Calculated properties

At the transition-state theory on rev-vdW-DF2//r2SCAN+rVV10 (no better than guessing on published processes) level, the initial uptake of ZrCl4 with no inhibitor on clean W(110) surface versus an a-HfO2 surface with 6.7 OH groups per nm² (10 Pa precursor partial pressure) (remark: this method missed its lab check on sticking probabilities; first steps on ideal surfaces, not a film's selectivity; one patch of a glass that a learned potential made; this approach missed its lab check on selectivity; uptake on HfO2 may be too high; uptake on W(110) may be too high) shows a log10 of the uptake rate on W(110) over that on HfO2 (150 °C) of 0.0, a log10 of the uptake rate on W(110) over that on HfO2 (250 °C) of 0.0 and a log10 of the uptake rate on W(110) over that on HfO2 (350 °C) of 0.0.